[SevenNet-0 (machine-learned potential)] In2Ga3As2P3 (Imm2): bulk elastic modulus = 61 GPa
[PET-OMat-S (machine-learned potential)] La2Ni3MnGe4 (#115): bulk elastic modulus = 96 GPa
[DFT (PBEsol)] Rb2LaBiSe4 (#10), 1 GPa: bulk elastic modulus = 40 GPa
[EAM (force field)] Ti2Fe (#139) (remark: doubtful: it relaxed to a cell whose proportions differ from the given one's by over 8%): bulk elastic modulus = 128 GPa
[r2SCAN+D3(BJ)] SiSeS (#115): bulk elastic modulus = 35 GPa
[r2SCAN meta-GGA] Pb2ZrTaO6 (#225): bulk elastic modulus = 185 GPa
[DFT (PBEsol)] Ru2NiSn (#123): bulk elastic modulus = 234 GPa
[r2SCAN meta-GGA] Fe6CGe2 (#189): bulk elastic modulus = 190 GPa
[HSE06 hybrid DFT] MgPd5Ag2 (#139): bulk elastic modulus = 129 GPa
[DFT (PBEsol)] RbKPb2Sb2 (P3m1): bulk elastic modulus = 20 GPa
[HSE06 hybrid DFT] Y3Ru2Pb (#123): bulk elastic modulus = 89 GPa
[r2SCAN meta-GGA] VMnNi2 (I4/mmm) (remark: doubtful): bulk elastic modulus = 170 GPa
[r2SCAN meta-GGA] TaRuFeIn (F-43m), on the lattice of TaRuFeAl: bulk elastic modulus = 344 GPa
[SevenNet-0 (machine-learned potential)] Y3CoGaS7 (#173): bulk elastic modulus = 58 GPa
[HSE06 hybrid DFT] CaCu6Ga2 (#123): bulk elastic modulus = 82 GPa
[PET-OMat-S (machine-learned potential)] L10 NbIr: bulk elastic modulus = 247 GPa; vs lab value: bulk modulus = 301 GPa (CuAu type)
[DFT (PBEsol)] ordered ScGa0.5Al1.5 (#166): bulk elastic modulus = 93 GPa
[PET-OMat-S (machine-learned potential)] B6PBi3Sb2 (#156): bulk elastic modulus = 92 GPa
[r2SCAN meta-GGA] Mg3CdHgSeTe4 (#8): bulk elastic modulus = 40 GPa
[PET-OMat-S (machine-learned potential)] SrLi2Ag (#63): bulk elastic modulus = 21 GPa
[r2SCAN meta-GGA] Au2AlFeO4 (#166): bulk elastic modulus = 177 GPa
[PET-OMAD-S (machine-learned potential)] LuMoN3 (#40): bulk elastic modulus = 117 GPa
[r2SCAN meta-GGA] Ta4C3P (#166): bulk elastic modulus = 283 GPa
[r2SCAN meta-GGA] HgZn6Se7 (#160): bulk elastic modulus = 62 GPa